Simulation summary

ordered Hf0.5Zr0.5O2 (space group R-3m) by vdW-DF-cx → volume 10.9 Å³/atom
hafnium titanium niobium nitride (HfTi2Nb2N5) (space group R-3m), -2.4% uniaxial strain along [11-20] by PBEsol → density of electronic states g(E) within roughly 0.2 eV on either side of the Fermi level 0.356 states/eV per atom, total energy per atom referenced to zero strain 8.157 meV per atom, uniaxial stress σ (positive in tension) -10.41 GPa
gallium telluride (GaTe), ultrathin sheet, +3% uniaxial strain in its plane, at right angles to a shortest lattice vector, other dimensions held by PBEsol+D3(BJ) → E_vac − E_VBM 5.18 eV
Fe7Mn intermetallic (space group P-6m2) by MACE-MPA-0 (machine-learned potential) → single-crystal elastic constant C44 71.65 GPa, Poisson's ratio (Hill) 0.313, aggregate compressional wave velocity VP 6.136 km s⁻¹, polycrystalline shear wave velocity 3.202 km s⁻¹, Debye temperature (elastic) 492.3 K